Simulation summary

HSE06 gives the (La_Hf–Mg_Hf) defect complex in hafnium zirconate (Pc) (polar orthorhombic phase, Hf and Zr in alternate (001) planes, charge 0, spin 1/2, about C1 symmetry, nucleus: Zr with 7 O at 2.04 to 2.30 Å, 2.1 Å from the atom with the most spin) (remark: a lower, rearranged state exists; the isotropic part lacks core polarization) a ⁹¹Zr anisotropic hyperfine coupling constant b (A∥ = a + 2b) of 0.59 MHz. PBEsol on HSE06 geometries gives Ga on Zr's site next to Si on Zr's site in monoclinic ZrO2 (P21/c) (charge 0, spin 1/2, about C1 symmetry, nucleus: Zr with 7 O at 2.06 to 2.22 Å, 2.22 Å from the atom with the most spin) (remark: a lower, rearranged state exists; the isotropic part lacks core polarization) a ⁹¹Zr anisotropic hyperfine coupling constant b (A∥ = a + 2b) of 0.47 MHz. PBEsol on HSE06 geometries gives the (Zr_Hf–Zr_Hf) defect complex in o-hafnium(IV) oxide (Pca21) (charge -1, spin 1/2, about C1 symmetry, nucleus: Zr with 7 O at 2.08 to 2.40 Å, part of the defect, 3.23 Å from the atom with the most spin) (remark: hardly checked against measurements for such a metal; the electron may be partly the host's own; the orbital term is left out, and may be large; the isotropic part lacks core polarization) a ⁹¹Zr anisotropic hyperfine coupling constant b (A∥ = a + 2b) of -9.01 MHz. r2SCAN on HSE06 geometries gives F on O's site next to a vacancy of O in ZrSiO4 (I41/amd) (charge 0, spin 1/2, about Cs symmetry, nucleus: Zr with 6 O at 2.11 to 2.27 Å and 1 F at 2.28 Å, 3.07 Å from the atom with the most spin) (remark: hardly checked against measurements for such a metal; this charge is never the stable one; the orbital term is left out, and may be large; the isotropic part lacks core polarization; in a test radical the isotropic part was over 25% off the all-electron value) a ⁹¹Zr anisotropic hyperfine coupling constant b (A∥ = a + 2b) of -11.0 MHz.